First-principles data

At the DD-PBE0 level, an O vacancy in amorphous In-Ga-Zn oxide (In:Ga:Zn = 5:1:3) (168-atom sample no. 3, Fermi level at the conduction band minimum, against ½O2) (remark: a learned potential made the glass; not checked against measurements) shows an E_form,min + E_mig (long-range), charge +2 of 3.67 eV. At the r2SCAN meta-GGA level, hydrogen interstitial (H_i) in a-In-Ga-Zn-O with In:Ga:Zn = 1:1:4 (156-atom sample no. 3, Fermi level at the conduction band minimum, against ½H2) (remark: a learned potential made the glass; the activation energy is too high, to judge by measurements) shows an E_form,min + E_mig (long-range), charge +1 of 0.07 eV. According to DD-PBE0, V_O in a-InGaZnO₄ (cooling rate 270 K/ps) (168-atom sample no. 6, Fermi level at the conduction band minimum, against ½O2) (remark: a learned potential made the glass; not checked against measurements) has an E_form,min + E_mig (long-range), charge +2 of 4.07 eV. According to HISS, an O vacancy in amorphous In-Ga-Zn oxide (In:Ga:Zn = 1:4:1) (174-atom sample no. 4, Fermi level at the conduction band minimum, against ½O2) (remark: a learned potential made the glass; not checked against measurements) has an E_form,min + E_mig (long-range), charge +2 of 5.10 eV.